DFT results

reaction WOCl4(g) + 7 SiHCl3(g) → WSi2(s) + 4 SiCl4(g) + SiCl3OH(g) + 6 HCl(g); rev-vdW-DF2 (remark: this method missed its lab check, putting depositions too far uphill); reaction energy (electronic): 1.00 eV; free energy of reaction, ΔG$_r$, at 200 °C and a partial pressure of 1 bar for each gas: -0.45 eV; free energy of reaction, ΔG$_r$, at 300 °C and a partial pressure of 1 bar for each gas: -0.75 eV; free energy of reaction, ΔG$_r$, at 400 °C and a partial pressure of 1 bar for each gas: -1.05 eV
single Mn atom on free-standing graphene with a C monovacancy, at the transition state for passing through; r²SCAN+rVV10; absolute out-of-plane displacement from the sheet mid-plane: 0.02 Å; Bader charge on the Mn atom: 1.13 e; Hirshfeld spin moment of Mn: 2.85 μB; total spin moment of the cell: 3 μB; shortest Mn–C distance d$_{min}$: 1.73 Å; E$_{def}$(sheet): 1.91 eV
gaseous AlMeI, name: iodo(methyl)aluminium; ωB97M-V without VV10//ωB97X-D3(BJ); total dipole moment: 2.05 D
the gas-phase dissociative electron attachment e⁻ + SiCl2(OH)2 → SiCl2(OH) + OH⁻; ωB97M-V//ωB97X-D3(BJ) (remark: not checked against measurements); thermochemical threshold E$_{th}$(0 K): 3.98 eV